Computed values

reaction N2H4* → 2 NH2* on Ru(10-15) precovered with 1.8 PhEt per nm², 1.69 nm² cell, PhEt: ethylbenzene | rev-vdW-DF2 (remark: this method missed its lab check on clean surfaces' barriers) | forward barrier Ea,fwd, referenced to the adsorbed reactant: 0.35 eV | transition-state energy relative to the separately adsorbed products: 2.95 eV
gaseous CH2I2, name: diiodomethane | binary-encounter-Bethe (BEB) theory on G0W0 levels//ωB97X-D3(BJ) (remark: this method missed its lab check) | peak value of the total electron ionisation cross-section Q_ion: 13.9 Å²
bare monoclinic HfO2(-111), etch step Cl2(g) → Cl (on 1 Hf and 1 O) + Cl (on 1 Hf), with the surface's Hf-O parted (Cl2 breaking its Cl-Cl bond), 1.31 nm² cell | HSE06-D3(BJ)//r2SCAN+rVV10 (remark: not checked against measurements; a higher saddle may lie on the way; the saddle covers only a later part of the step) | barrier height measured from the adsorbed state: 0.13 eV | ETS relative to the separated reactants: -0.53 eV
the reaction AlI3* → AlI2* + I* on Al/Rh-terminated RhAl(110) precovered with 15.8 Al per nm², 1.01 nm² cell | harmonic transition-state theory on r2SCAN+rVV10//rev-vdW-DF2 (remark: the same calculation in rev-vdW-DF2 missed its lab check on clean surfaces' barriers; the surface itself rearranges; may be too fast, as any rise to the separated fragments isn't counted) | log10(kf/s⁻¹) at 200 °C: 12.0 | log10(kf/s⁻¹) at 300 °C: 12.1 | log10(kf/s⁻¹) at 400 °C: 12.1 | log10 of the reactive sticking coefficient at 300 °C: 0.0
cubic diindium trioxide, Os(In) center, charge +1, spin 1, on the In site with 6 O at a mean 2.18 Å, about Ci symmetry, nucleus: In with 6 O at 2.12 to 2.29 Å, 3.35 Å from the atom with the most spin, mean of 2 alike | HSE (remark: the sign means little, as η is near 1) | NQCC of ¹¹⁵In: 131 MHz | η_EFG: 0.98
gold dialuminide (Fm-3m), Na diffusion by exchange with a vacancy, on Al's site, paired with a vacancy of Al | PBEsol on r2SCAN geometries (remark: not checked against measurements; activation energies built on it missed their lab check) | Em (3D): 0.99 eV | energy of the highest solute–vacancy exchange transition state above the lowest-energy solute–vacancy pair: 0.08 eV
4H-SiC(0001), with one H on each top Si atom, after replacing 9.2 H per nm² by Cl, reaction H(surface) + 1/2 Cl2(g) → Cl(surface) + 1/2 H2(g), 0.98 nm² cell | rev-vdW-DF2//r2SCAN+rVV10 (remark: r2SCAN+rVV10 missed its lab check on metals; a rebuilt layer, which a real surface needn't reach; on the hexagonally stacked one of this polytype's two terraces) | average ΔE of reaction over the coverage range from zero to the present coverage: -1.52 eV
MgZnSe2 (P-4m2), Al(i) center, an ordered alloy | r2SCAN+rVV10 with HSE06 band edges (remark: a lower state may be missing; the host's gap may be too narrow) | (+/0) CTL above the VBM: 2.40 eV | (+/0) CTL below the CBM: 0.54 eV | (0/-) CTL above the VBM: 2.75 eV | (0/-) CTL below the CBM: 0.19 eV
hydroxylated monoclinic ZrO2(001), with 7.5 bridging OH per nm², C atom (in C6H17HfN2O; bonded to 2 H, N and C; one of 2 alike) of the adsorbed product of the step O-Hf(NEtMe)3* + H2O → O-Hf(NEtMe)2(OH)* + HNEtMe (earlier: Hf(NEtMe)4 binds at O-H and loses NEtMe as HNEtMe), coverage 0.93 per nm² | r2SCAN ΔSCF on r2SCAN+rVV10 geometries (remark: its lab check passed, but had no case like this; the product may have lower forms) | BE(C 1s) relative to E_vac of the surface prior to adsorption (single-line experimental calibration): 290.22 eV
α-cristobalite SiO2(101) with 4.9 single silanols per nm², reaction O-Si(NMe2)3* + NH3 → O-Si(NH2)(NMe2)2* + HNMe2 (co-reactant's ligand exchange; following O-H* + Si(NMe2)4 → O-Si(NMe2)3* + HNMe2; the grafted Si is bonded to one O of the surface), 1.63 nm² cell | transition-state theory on HSE06-D3(BJ)//r2SCAN+rVV10 with a CCSD(T) cluster correction (remark: r2SCAN+rVV10 missed its lab check on barriers; a higher saddle may lie on the way) | log10 k for the surface reaction of the adsorbed reactant (k in s⁻¹, 300 °C): -3.5 | log10 k for the surface reaction of the adsorbed reactant (k in s⁻¹, 400 °C): -1.4
Zn4SeS3 (P-43m), B(i) center, an ordered alloy | DD-RSH-CAM (remark: a lower state may be missing; this method missed its lab check) | (3+/+) CTL above the VBM: 1.61 eV | (3+/+) CTL below the CBM: 2.10 eV | (+/0) CTL above the VBM: 2.37 eV | (+/0) CTL below the CBM: 1.34 eV | (0/-) CTL above the VBM: 3.12 eV | (0/-) CTL below the CBM: 0.59 eV
reaction MoHCp(CO)3* + O* → MoH(cyclo[CCHCHCHCH])(CO)3* + OH* on Mo(110) precovered with 11.4 O per nm², 1.75 nm² cell | RPBE//rev-vdW-DF2 (remark: the layer has a lower arrangement that the search missed; the barrier may be far too high, as the path may not begin at the reactant's lowest pose; the layer rearranges into a higher form than its reference, and a lower one may exist; the clean surface's cell may differ in width) | ΔΔE_TS (covered − clean, each vs. gas phase): 3.09 eV
α-Al2O3 (R-3c), La on Al's site next to a vacancy of O, charge +1, spin 1/2, about C1 symmetry, nucleus: La with 10 O at 2.15 to 3.00 Å, part of the defect, 2.99 Å from the atom with the most spin | r2SCAN on HSE06 geometries | Voronoi spin population of the atom: 0.224 electrons
ferroelectric lithium metaniobate, Pt(Nb) center, in the growth that favours it most, with chemical potentials relative to the elements of -0.03 eV for Pt and -7.72 eV for Nb | r2SCAN with HSE06 band edges (remark: not checked against measurements) | defect formation energy at the valence band maximum (q = +4): -2.28 eV | defect formation energy at the valence band maximum (q = +3): -1.76 eV | defect formation energy at the valence band maximum (q = +2): -1.08 eV | defect formation energy at the valence band maximum (q = +1): 0.33 eV | defect formation energy at the valence band maximum (q = 0): 1.98 eV | defect formation energy at the valence band maximum (q = -1): 3.88 eV
initially bare α-MoO3(010), after adsorbing 7.0 HCl per nm², 1.29 nm² cell | r2SCAN+rVV10 (remark: a rebuilt layer, which a real surface needn't reach; the slab may be too thin) | mean net atomic charge (Bader) of added H with 1 O neighbors: 0.66 e | mean H-O bond length for added hydrogen bonded to 1 O: 1.004 Å
Si2N2O (Cmc21), B on Si's site next to a vacancy of N, in its lowest form at each charge | HSE (remark: not checked against measurements) | lowest principal value of the force dipole tensor at defect charge q = 0 (positive when it dilates the crystal): -23.9 eV | second-largest principal component of the elastic dipole tensor for charge state 0 (positive if the defect expands the lattice): -8.7 eV | largest eigenvalue of the defect force-dipole tensor at charge 0 (positive when the defect expands the lattice): 2.8 eV
aluminium nitride, (Mg(Al) + Ge(Al)) complex, charge +1, spin 1/2, about Cs symmetry | DD-PBE0 on HSE06 geometries | sum of Al atomic spin populations: -0.01 electrons | sum of Ge atomic spin populations: 0.00 electrons | sum of Mg atomic spin populations: 0.03 electrons | sum of N atomic spin populations: 0.98 electrons
reaction AlH(EtCp)* → Al(EtCp)* + H* on Al/Ru-terminated RuAl(110) | optB88-vdW//rev-vdW-DF2 (remark: the same calculation in rev-vdW-DF2 missed its lab check; an adsorbate's ring lies on the surface, and has nearly left its metal; no saddle, as the path falls straight to the products; the top lies below the separated reactants or products) | ΔE_max of the proposed path vs. adsorbed reactant: -0.11 eV
SiH3Cl adsorbed on Si-terminated IrSi(011) (axes b < a < c) precovered with 2.5 CH2CHCH2 per nm², 1.57 nm² cell | r2SCAN+rVV10//rev-vdW-DF2 (remark: the same calculation in rev-vdW-DF2 missed its lab check on clean surfaces) | adsorption energy ΔE_ads (exothermic negative): -0.32 eV
elementary step SiHCl3(ads) → SiHCl2(ads) + Cl(ads) on CO-precovered (5.7 nm⁻²) δ-Ni2Si(100) with Ni termination, indexed in the b < a < c setting, 1.05 nm² cell | harmonic transition-state theory on rev-vdW-DF2 (remark: this method missed its lab check on clean surfaces' barriers; the layer rearranges into a higher form than its reference, and a lower one may exist; it may split as it lands; the saddle has no imaginary mode on a rigid slab; the barrier may be too low, as DFT didn't follow the whole path) | log10(kf/s⁻¹) at 200 °C: 7.3 | log10(kf/s⁻¹) at 300 °C: 8.2 | log10(kf/s⁻¹) at 400 °C: 8.8
Cr interstitial in hydrogenated amorphous silicon carbonitride (a-SiCN:H, 39 at.% H), charge +2, Fermi level at mid-gap, mean over cells' lowest sites | r²SCAN (remark: not checked against measurements; the glass is a bond-switching model; the glass settled further in some cells) | solution energy with respect to elemental bulk Cr: 3.31 eV | insertion energy relative to an isolated Cr atom: -0.18 eV
threefold-coordinated As with a dangling bond, bonded to one As, one Ga and one In, near the interface of Al2O3 on the As-terminated In0.5Ga0.5As(001) surface, 1.4 Å into the In0.5Ga0.5As from interface 2, the lower As-terminated (001) face of In0.5Ga0.5As against Al2O3, total charge 0, reaction: among the atoms of As-H + HCl, a step that breaks As-H, As-H and Ga-As and forms As-As and H-H | HSE (remark: one path at one site in one model; not checked against measurements) | initial state (IS) energy with the noninteracting neutral passivated defect and HCl gas molecule as the reference: -0.52 eV | final-state energy minus the summed energies of the separate neutral passivated site and gas-phase HCl molecule: 0.54 eV
Si(111) surface with each topmost Si atom capped by a single OH, etch step (*Si)3Si(OH) + HF(g) + HF(g) → (*Si)2SiF(OH) + *SiH + HF(g) (HF breaking the Si-Si back bond, with a second HF as the proton's relay), 1.15 nm² cell | HSE06-D3(BJ)//r2SCAN+rVV10 (remark: not checked against measurements; a better way to the gas may need less) | desorption energy E_des of the volatile product: 0.44 eV
amorphous In-Ga-O with In:Ga = 2:1, Ga atom (neighbours O at 1.82, 1.86 and 1.94 Å; H at 1.66 Å; nearest metal In at 3.16 Å; 1.66 Å from the defect) at an O vacancy holding one H (charge +1; as H on metal; the missing O was bonded to 2 In and 1 Ga; nearest metals Ga at 1.9 Å, In at 2.1 Å, In at 2.4 Å, Ga at 3.0 Å and In at 3.1 Å) | r²SCAN (remark: such values missed their lab check; a learned potential made the glass) | ⁷¹Ga QCC (C_Q): 23.9 MHz | quadrupolar asymmetry: 0.61